First-principles data

compound, symmetry, case, method, remark, result
diamond cubic Si, Fd-3m, "vacancy–Cl complex (v_Si–Cl_i), most stable configuration of each charge state", r2SCAN meta-GGA, the spin is unsure, lowest principal value of the elastic dipole (positive if it expands the crystal) (charge 0) 5.4 eV; middle principal value of the elastic dipole (positive if it expands the crystal) (charge 0) 6.0 eV; highest principal value of the elastic dipole (positive if it expands the crystal) (charge 0) 10.0 eV
ligand-dissociation step Mo(cyclo[CCHCHCHCH])* ⟶ Mo* + cyclo[CCHCHCHCH]* at the Mo(321) surface, -, -, harmonic transition-state theory on optB88-vdW//rev-vdW-DF2, the same calculation in rev-vdW-DF2 missed its lab check on barriers, "log10 of the forward rate constant in s⁻¹ (200 °C) 8.2; log10 of the forward rate constant in s⁻¹ (300 °C) 9.0; log10 of the forward rate constant in s⁻¹ (400 °C) 9.6; log10 of the backward rate constant in s⁻¹ (300 °C, per site at unit coverages) 8.9"
monoclinic ZrO2, P21/c, "interstitial O (O_i), charge -1, spin 1/2, about C1 symmetry, nucleus: Zr with 8 O at 2.06 to 2.37 Å, 2.36 Å from the atom with the most spin", HSE06 hybrid DFT, this charge is never the stable one; the isotropic part is numerically unsure by about 3 MHz; the isotropic part lacks core polarization, principal ⁹¹Zr hyperfine value (smallest in size) 3.38 MHz; principal ⁹¹Zr hyperfine value (middle in size) 4.56 MHz; principal ⁹¹Zr hyperfine value (largest in size) 4.85 MHz
amorphous HfO2 with 6.7 OH per nm², -, "reaction HfCl4 → HfCl3* + Cl* at a full inhibitor layer of benzenethiol (bound by PhSH + OH* → C6H5S* + H2O; 4.2 per nm²), 1.19 nm² cell, gas at 10 Pa", transition-state theory on rev-vdW-DF2//r2SCAN+rVV10, not checked against measurements; one patch of a glass that a learned potential made; with estimated vibrations, log10 of the rate constant of the reaction from the adsorbed state in s⁻¹ (250 °C) 3.5